DFT results

- VTe2H (R3m), two-dimensional (2D) nanosheet, 1 ML: rVV10 mean electron effective mass 0.67 electron masses
- Cs2KRbTe6 (Cm): vdW-DF-cx mean electron effective mass 0.64 electron masses
- Sr3CaN2H2 (R-3m): DFT (r2SCAN) mean electron effective mass 0.60 electron masses
- Na2ZrCl6 (R-3), two-dimensional (2D) nanosheet, 3-layer stack: HSE06+D3(BJ) (remark: doubtful) mean electron effective mass 2.44 electron masses
- SrSbO2Cl (P21/m): DFT (r2SCAN) mean electron effective mass 0.94 electron masses
- Cu3TaSSe3 (R3m): hybrid DFT (HSE06) mean electron effective mass 1.04 electron masses
- Li12As2BiP (Imm2): DFT-LDA (remark: doubtful: the gap is so narrow that the bands may be inverted) mean electron effective mass 0.27 electron masses
- Ca3Bi3As2PSe2S (P1): AM05 mean electron effective mass 2.24 electron masses
- Cd2SnPbP4 (I-4): DFT (r2SCAN) (remark: doubtful: the gap is so narrow that the bands may be inverted) mean electron effective mass 0.03 electron masses
- ZrPtSe4 (C2/m): r2SCAN+rVV10+SOC (remark: doubtful) mean electron effective mass 0.56 electron masses
- In2Sb2SeS (Pm): rev-vdW-DF2 mean electron effective mass 0.90 electron masses
- GaAl3P2Sb2 (Cm): AM05 mean electron effective mass 0.21 electron masses
- NaLiTe (P4/nmm): DFT (PBEsol) (remark: doubtful) mean electron effective mass 0.20 electron masses
- CuAg3Sb4S8 (Pm): hybrid DFT (HSE06) mean electron effective mass 0.38 electron masses
- Ca3ZnTa4N4O8 (P-42m): mBJ (remark: doubtful) mean electron effective mass 0.46 electron masses
- ordered K1.5Na0.5O (P-3m1): optB86b-vdW mean electron effective mass 0.33 electron masses
- SrTi3O7 (P21/m): DFT (PBEsol) mean electron effective mass 1.59 electron masses
- Fr2TlRhF6 (Fm-3m): TM mean electron effective mass 1.02 electron masses
- Pb4SnSeTe4 (R-3m): DFT (r2SCAN) (remark: doubtful) mean electron effective mass 0.15 electron masses
- SrMg2V2O8 (R3m): PBEsol+U mean electron effective mass 3.01 electron masses
- RbKPb2Sb2 (Cm): DFT (PBEsol) (remark: doubtful: the gap is so narrow that the bands may be inverted) mean electron effective mass 0.22 electron masses
- InS (R-3m): rVV10 mean electron effective mass 0.09 electron masses [measured: InS (orthorhombic, Pnnm): electron mass 0.4 m_e]
- Ca2AlBiO6 (P21/c): DFT-LDA mean electron effective mass 0.69 electron masses
- ScInGa2O6 (Imm2): DFT (r2SCAN) mean electron effective mass 0.30 electron masses
- Mg6ZnHgSe6Te2 (Cm): optB86b-vdW+U mean electron effective mass 0.16 electron masses
- Ag3Zn6GaB2O12 (I222): DFT (PBEsol) (remark: doubtful: the gap is so narrow that the bands may be inverted) mean electron effective mass 0.22 electron masses
- SnPbCd2Br4I4 (P-1): r2SCAN+rVV10+SOC mean electron effective mass 0.62 electron masses
- ordered Na0.25Li0.75S (C222): BLYP mean electron effective mass 0.74 electron masses
- ZnHf2O5 (Cmcm): DFT (r2SCAN) mean electron effective mass 0.49 electron masses
- Ba2AuS2Br (R-3m): DFT (PBEsol) mean electron effective mass 0.67 electron masses
- Sn2PtS6 (R-3): rev-vdW-DF2 mean electron effective mass 0.81 electron masses
- BeAg2SnS4 (I-4): MS0 mean electron effective mass 0.21 electron masses